Within DFT-r2SCAN, Ag$_5$ZnSn [P4/mmm, No. 123] is found to have an optical reflectivity R at 450 nm of 48 %, an optical reflectivity R at 550 nm of 80 %, an optical reflectivity R at 633 nm of 84 % and an optical reflectivity R at 650 nm of 85 %.
Within DFT-r2SCAN, V$_6$PdGa [Pm-3, No. 200] is found to have an optical reflectivity R at 450 nm of 58 %, an optical reflectivity R at 550 nm of 64 %, an optical reflectivity R at 633 nm of 63 % and an optical reflectivity R at 650 nm of 64 %.
Within DFT-r2SCAN, Zr$_6$RuPd [I4/mmm, No. 139] is found to have an optical reflectivity R at 450 nm of 52 %, an optical reflectivity R at 550 nm of 60 %, an optical reflectivity R at 633 nm of 64 % and an optical reflectivity R at 650 nm of 64 %.
Within DFT-r2SCAN, KPdBrF$_2$ [Cmcm, No. 63] is found to have an optical reflectivity R at 450 nm of 47 %, an optical reflectivity R at 550 nm of 56 %, an optical reflectivity R at 633 nm of 55 % and an optical reflectivity R at 650 nm of 56 %.
Within DFT-r2SCAN, DyHg [Pm-3m, No. 221] is found to have an optical reflectivity R at 450 nm of 53 %, an optical reflectivity R at 550 nm of 49 %, an optical reflectivity R at 633 nm of 48 % and an optical reflectivity R at 650 nm of 48 %.
Within DFT-r2SCAN, La$_2$Pd$_3$ZnSi$_4$ [P-4m2, No. 115] is found to have an optical reflectivity R at 450 nm of 45 %, an optical reflectivity R at 550 nm of 48 %, an optical reflectivity R at 633 nm of 47 % and an optical reflectivity R at 650 nm of 46 %.
AgIn2 [Fm-3m] was studied in DFT-r2SCAN, where its optical reflectivity R at 450 nm equals 86 %, its optical reflectivity R at 550 nm equals 86 %, its optical reflectivity R at 633 nm equals 85 % and its optical reflectivity R at 650 nm equals 84 %.
Within DFT-r2SCAN, manganese disulfide [Pnnm, No. 58] is found to have an optical reflectivity R at 450 nm of 47 %, an optical reflectivity R at 550 nm of 46 %, an optical reflectivity R at 633 nm of 41 % and an optical reflectivity R at 650 nm of 39 %.
Within DFT-r2SCAN, NpFe2Si2 [I4/mmm] is found to have an optical reflectivity R at 450 nm of 45 %, an optical reflectivity R at 550 nm of 46 %, an optical reflectivity R at 633 nm of 51 % and an optical reflectivity R at 650 nm of 52 %.
Within DFT-r2SCAN, Ti2Co3In [P4/mmm] is found to have an optical reflectivity R at 450 nm of 52 %, an optical reflectivity R at 550 nm of 51 %, an optical reflectivity R at 633 nm of 54 % and an optical reflectivity R at 650 nm of 53 %.
CaGa$_2$ [Imma, No. 74] was studied in DFT-r2SCAN, where its optical reflectivity R at 450 nm equals 63 %, its optical reflectivity R at 550 nm equals 57 %, its optical reflectivity R at 633 nm equals 54 % and its optical reflectivity R at 650 nm equals 53 %.
Within DFT-r2SCAN, YIr2B2 [Fddd] is found to have an optical reflectivity R at 450 nm of 42 %, an optical reflectivity R at 550 nm of 37 %, an optical reflectivity R at 633 nm of 34 % and an optical reflectivity R at 650 nm of 34 %.
Within DFT-r2SCAN, Ca$_2$Au$_7$Zn$_2$ [C2/m, No. 12] is found to have an optical reflectivity R at 450 nm of 59 %, an optical reflectivity R at 550 nm of 73 %, an optical reflectivity R at 633 nm of 74 % and an optical reflectivity R at 650 nm of 75 %.
C15 GdFe$_2$ was studied in DFT-r2SCAN, where its optical reflectivity R at 450 nm equals 50 %, its optical reflectivity R at 550 nm equals 58 %, its optical reflectivity R at 633 nm equals 57 % and its optical reflectivity R at 650 nm equals 56 %.
Within DFT-r2SCAN, Y$_4$Mg$_3$Fe [P4/mmm, No. 123] is found to have an optical reflectivity R at 450 nm of 53 %, an optical reflectivity R at 550 nm of 48 %, an optical reflectivity R at 633 nm of 50 % and an optical reflectivity R at 650 nm of 52 %.
Within DFT-r2SCAN, La$_2$IrPdP$_2$O$_2$ [P-4m2, No. 115] is found to have an optical reflectivity R at 450 nm of 31 %, an optical reflectivity R at 550 nm of 30 %, an optical reflectivity R at 633 nm of 20 % and an optical reflectivity R at 650 nm of 17 %.
Pd$_5$InS [P4/mmm, No. 123] was studied in DFT-r2SCAN, where its optical reflectivity R at 450 nm equals 56 %, its optical reflectivity R at 550 nm equals 56 %, its optical reflectivity R at 633 nm equals 61 % and its optical reflectivity R at 650 nm equals 62 %.
Sr$_2$Ni$_3$ZnAs$_4$ [P-4m2, No. 115] was studied in DFT-r2SCAN, where its optical reflectivity R at 450 nm equals 34 %, its optical reflectivity R at 550 nm equals 28 %, its optical reflectivity R at 633 nm equals 35 % and its optical reflectivity R at 650 nm equals 38 %.
C15 LaOs2 [Fd-3m] was studied in DFT-r2SCAN, where its optical reflectivity R at 450 nm equals 57 %, its optical reflectivity R at 550 nm equals 65 %, its optical reflectivity R at 633 nm equals 72 % and its optical reflectivity R at 650 nm equals 73 %.
Ti$_2$FeRh [Fm-3m, No. 225] was studied in DFT-r2SCAN, where its optical reflectivity R at 450 nm equals 49 %, its optical reflectivity R at 550 nm equals 57 %, its optical reflectivity R at 633 nm equals 58 % and its optical reflectivity R at 650 nm equals 59 %.
Within DFT-r2SCAN, Hf2Pt2Sn [P4/mbm] is found to have an optical reflectivity R at 450 nm of 55 %, an optical reflectivity R at 550 nm of 55 %, an optical reflectivity R at 633 nm of 57 % and an optical reflectivity R at 650 nm of 58 %.
Within DFT-r2SCAN, In$_4$RhNiBa$_2$ [No. 38] is found to have an optical reflectivity R at 450 nm of 47 %, an optical reflectivity R at 550 nm of 44 %, an optical reflectivity R at 633 nm of 51 % and an optical reflectivity R at 650 nm of 52 %.
Ca2PdIn6 [P-3m1] was studied in DFT-r2SCAN, where its optical reflectivity R at 450 nm equals 56 %, its optical reflectivity R at 550 nm equals 62 %, its optical reflectivity R at 633 nm equals 70 % and its optical reflectivity R at 650 nm equals 71 %.
In$_3$Ga [Imm2, No. 44] was studied in DFT-r2SCAN, where its optical reflectivity R at 450 nm equals 91 %, its optical reflectivity R at 550 nm equals 91 %, its optical reflectivity R at 633 nm equals 92 % and its optical reflectivity R at 650 nm equals 92 %.
Sr$_2$Pt$_3$AgIn$_4$ [P-4m2, No. 115] was studied in DFT-r2SCAN, where its optical reflectivity R at 450 nm equals 53 %, its optical reflectivity R at 550 nm equals 65 %, its optical reflectivity R at 633 nm equals 65 % and its optical reflectivity R at 650 nm equals 65 %.
Within r2SCAN+rVV10, Ba$_{12}$In$_3$O$_4$ [Im-3, No. 204] is found to have an optical reflectivity R at 450 nm of 39 %, an optical reflectivity R at 550 nm of 39 %, an optical reflectivity R at 633 nm of 37 % and an optical reflectivity R at 650 nm of 38 %.
Within DFT-r2SCAN, Ca2Mg5Zn2Al [P4/mbm] is found to have an optical reflectivity R at 450 nm of 71 %, an optical reflectivity R at 550 nm of 78 %, an optical reflectivity R at 633 nm of 83 % and an optical reflectivity R at 650 nm of 83 %.
Ho$_3$Pt$_4$ [R-3, No. 148] was studied in DFT-r2SCAN, where its optical reflectivity R at 450 nm equals 49 %, its optical reflectivity R at 550 nm equals 56 %, its optical reflectivity R at 633 nm equals 55 % and its optical reflectivity R at 650 nm equals 56 %.
Nb$_7$Ru$_6$B$_8$ [P6/m, No. 175] was studied in DFT-r2SCAN, where its optical reflectivity R at 450 nm equals 59 %, its optical reflectivity R at 550 nm equals 61 %, its optical reflectivity R at 633 nm equals 59 % and its optical reflectivity R at 650 nm equals 59 %.
Within DFT-r2SCAN, CaPtGa$_3$ [I4mm, No. 107] is found to have an optical reflectivity R at 450 nm of 53 %, an optical reflectivity R at 550 nm of 71 %, an optical reflectivity R at 633 nm of 71 % and an optical reflectivity R at 650 nm of 71 %.
CaNi$_2$AsP [I4mm, No. 107] was studied in DFT-r2SCAN, where its optical reflectivity R at 450 nm equals 46 %, its optical reflectivity R at 550 nm equals 49 %, its optical reflectivity R at 633 nm equals 44 % and its optical reflectivity R at 650 nm equals 44 %.
Within DFT-r2SCAN, Th2OsAg [P21/m] is found to have an optical reflectivity R at 450 nm of 53 %, an optical reflectivity R at 550 nm of 53 %, an optical reflectivity R at 633 nm of 53 % and an optical reflectivity R at 650 nm of 54 %.